r²SCAN+rVV10 run on 2H-WSe2 in P63/mmc, (0001) surface finished: specific surface energy = 0.2 J m⁻²
r²SCAN+rVV10 run on ZnBe2Se3(010) surface in Cc, #9 finished: specific surface energy = 0.6 J m⁻²
r2SCAN run on K2CuAs in Cmcm, (100) surface finished: specific surface energy = 0.3 J m⁻²
r²SCAN+rVV10 run on lithium orthoantimonate(010) surface in P2/c, #13 finished: specific surface energy = 1.1 J m⁻²
r2SCAN run on CaFe3O5(132) surface in Cmcm, #63 finished: specific surface energy = 1.0 J m⁻²
r2SCAN run on PtSnS(111) surface in P213, #198 finished: specific surface energy = 1.1 J m⁻²
r2SCAN run on BeCdGe2Sb4(001) surface in I-4, #82 (remark: may be polar) finished: specific surface energy = 0.7 J m⁻²
r2SCAN run on GaSb3O6(010) surface in Cc, #9 finished: specific surface energy = 0.2 J m⁻²
r2SCAN run on cubic perovskite barium zirconium oxide(100) surface finished: specific surface energy = 1.2 J m⁻²
r²SCAN+rVV10 run on defect chalcopyrite CdAl2Te4(102) surface finished: specific surface energy = 0.6 J m⁻²
r2SCAN run on MnCu8(110) surface in I4/mmm, #139 finished: specific surface energy = 1.7 J m⁻²
r²SCAN+rVV10 run on Ruddlesden-Popper Ca3Ti2O7(110) surface finished: specific surface energy = 1.3 J m⁻²